Computed values

crystal & symmetry & theory & remark & result \\
\hline
orthorhombic LaAsTe(101)/tetragonal Ba$_{2}$CaWO$_{6}$(110) & - & r2SCAN+rVV10 with HSE06 band edges & - & valence band discontinuity ΔE$_{v}$ (positive if higher in LaAsTe) 3.72 eV; conduction band discontinuity ΔE$_{c}$ (positive if higher in LaAsTe) -0.0712 eV \\
rhombohedral Sb$_{2}$Te$_{2}$Se(0001) with a trigonal HfS$_{2}$(0001) overlayer & - & r2SCAN+rVV10 & - & work of interfacial separation 0.250 J m⁻²; shortest nearest-neighbor distance across the interface 3.57 Å; dipole-induced potential shift at the interface 0.394 eV \\
La$_{2}$SiO$_{5}$(100) with a Rh(001) overlayer & - & r2SCAN+rVV10 with HSE06 band edges & - & Schottky barrier to the conduction band 2.96 eV \\
P4/mmm BaNb4O6(100) on P21/m TiS3(001) & - & r2SCAN+rVV10 & - & shortest nearest-neighbor distance across the interface 2.44 Å; dipole-induced potential shift at the interface -1.66 eV \\
orthorhombic YAlO$_{3}$(001) with a cubic TiN(100) overlayer & - & r2SCAN+rVV10 & this method failed a lab check: work of separation & work of interfacial separation 1.45 J m⁻² \\
orthorhombic PdSi(101) on top of NaCl-type NaI(110), fit 2 & - & r2SCAN+rVV10 with HSE06 band edges & this method failed a lab check: a barrier's change between two metals on one substrate & Schottky barrier to the conduction band 2.10 eV; Schottky barrier to the valence band 2.37 eV \\
Hf$_{2}$OsZn & P2$_{1}$/m & r2SCAN meta-GGA & - & G 43 GPa; Young modulus 117 GPa \\
t-HfO$_{2}$(100) with an orthorhombic YAlO$_{3}$(100) overlayer & - & r2SCAN+rVV10 & - & work of interfacial separation 2.26 J m⁻²; shortest nearest-neighbor distance across the interface 2.13 Å; dipole-induced potential shift at the interface -0.577 eV \\
cubic GaAs(110)/cubic SiGe(110) & - & r2SCAN+rVV10 with HSE06 band edges & - & valence band discontinuity ΔE$_{v}$ (positive if higher in GaAs) -0.273 eV; conduction band discontinuity ΔE$_{c}$ (positive if higher in GaAs) 0.0247 eV \\
tetragonal CaMoO$_{4}$(001)/tetragonal Zr$_{3}$GeO$_{8}$(001) & - & r2SCAN+rVV10 with HSE06 band edges & - & valence band discontinuity ΔE$_{v}$ (positive if higher in CaMoO$_{4}$) -0.335 eV; conduction band discontinuity ΔE$_{c}$ (positive if higher in CaMoO$_{4}$) -1.23 eV \\
rhombohedral ZnGeO$_{3}$(0001)/hexagonal CdS(0001)A & - & r2SCAN+rVV10 with HSE06 band edges & - & valence band discontinuity ΔE$_{v}$ (positive if higher in ZnGeO$_{3}$) -1.23 eV; conduction band discontinuity ΔE$_{c}$ (positive if higher in ZnGeO$_{3}$) 1.04 eV \\
cubic ZnS(100)/orthorhombic Bi$_{2}$TeO$_{6}$(010) & - & r2SCAN+rVV10 with HSE06 band edges & - & valence band discontinuity ΔE$_{v}$ (positive if higher in ZnS) 1.72 eV; conduction band discontinuity ΔE$_{c}$ (positive if higher in ZnS) 2.15 eV \\